Computed values

PBE0-D3(BJ) run on gas-phase reaction AlH2(NEt2) → AlH2(NHEt) + C2H4 (remark: not checked against measurements) finished: activation enthalpy at 298 K (one step) = 299.0 kJ/mol, activation entropy at 298 K and 1 bar (one step) = 5 J/(mol K)